First-principles data

Formula & System & Theory & Remark & Result \\
\hline
zinc-blende SiGe & yttrium substituting for silicon, an ordered alloy, charge -1, atom: Si with 4 Ge at 2.41 to 2.43 Å and 1 Y at 3.26 Å, 2.4 Å from the defect & PBEsol ΔSCF on r2SCAN geometries & such values missed their lab check; one k-point can split like atoms by about 0.3 eV; the frozen core may make Si's shifts 10 to 20% too large & Si 2p core-level shift relative to the perfect crystal -0.25 eV \\
otherwise H-covered AlN(0001) & reaction GaH(g) + NH2* → NH(GaH2)* (insertion in a surface bond) at a surface Al atom, H on three top atoms in four, a neighbouring Al bears H, 1.00 nm² cell & r2SCAN+rVV10 & not checked against measurements; a lower path may exist; the surface rearranged as it relaxed & ΔE‡ (from the adsorbed state) 2.90 eV; relative energy of the transition state (zero = separated reactants) 0.08 eV; E$_{a}$,rev 2.37 eV \\
La-substituted Al$_{0.83}$Sc$_{0.17}$N in the layered hexagonal phase, kept flat, with La at 4.17% cation-site occupancy & zero pressure, one Al$_{38}$Sc$_{8}$La$_{2}$N$_{48}$ SQS & r2SCAN & not checked against measurements & relative energy (wurtzite phase = 0) 214.8 meV per formula unit \\
F at the position of one O atom in amorphous ZrO$_{2}$ between Pt(111) electrodes & 2.4 Å from the terminating plane of the electrode at interface 1, local bonding 1 Pt + 3 Zr, density per area 9.9×10¹³ cm⁻² & LAK & one site in one model; includes a wider rearrangement of the stack; run without spin; not checked against measurements & E$_{form}$ (E$_{F}$ = electrode Fermi level, μ referenced to molecular F$_{2}$ and O$_{2}$) -1.19 eV \\
β-Si3N4(0001) with 6.0 OH and 6.0 NH per nm² & ordered monolayer of the aminosilane C10H17NSi (O-H* + R-SiMe2(NMe2) → O-SiMe2R* + HNMe2, R = phenyl), 2 molecules per nm², 1 per cell & rev-vdW-DF2 & this kind of calculation missed its lab check & d$_{SAM}$ (top uncoated-surface atom to top adsorbate atom, excl. H) 4.0 Å \\
clean α-Al$_{2}$O$_{3}$(0001) slab & Cl atom (bonded to Hf, and to Al of the surface; Cl-Hf 2.59 Å, Cl-surface Al 2.27 Å; one of 2 alike) of intact adsorbed HfCl4, at a coverage of 0.73/nm² & r2SCAN on r2SCAN+rVV10 geometries & at best metastable, as a reacted form is lower & Q$_{Bader}$ of Cl (ground state) -0.74 e; final-state partial charge on Cl from Bader analysis, including the charge of the core hole 0.01 e; number of electrons gained by the adsorbate on core-hole formation from Bader analysis, which overestimates the charge transfer 0.19 \\
amorphous InGaZnO4 of low density (5.53 g/cm³) & O atom (of a hydroxyl; neighbours In at 2.09 Å (which has 5 O), In at 2.14 Å (6 O), In at 2.52 Å (7 O); H at 0.996 Å; 1.0 Å from the defect) at interstitial H (charge +1; as a hydroxyl; nearest metals Zn at 2.5 Å, In at 2.6 Å, In at 2.6 Å, In at 2.7 Å and Ga at 2.9 Å) & LAK ΔSCF on r2SCAN geometries & a learned potential made the glass; without the cell's charged background, about 0.2 eV higher per unit of positive charge & oxygen 1s core-level binding energy minus its mean value in the film without defects 1.11 eV \\
bare TiN(100) & surface N atom (bonded to 5 Ti, and to B of the adsorbate; 0.1 Å above the adsorbate-free surface's top heavy atom) beside intact adsorbed BF3, coverage 0.86 per nm² & r2SCAN ΔSCF on r2SCAN+rVV10 geometries & its lab check passed, but had no case like this & nitrogen 1s electron binding energy below the Fermi level after calibration against a single experimental peak 397.28 eV; binding energy offset of the nitrogen 1s photoemission peak from the substrate's own peak 0.06 eV; initial-state contribution to the N 1s core-level shift relative to the substrate peak -0.34 eV; N 1s final-state shift vs. the substrate line 0.40 eV \\